According to EAM (force field), AuPdNi2 (space group I-4m2) has an incompressibility of 143 GPa.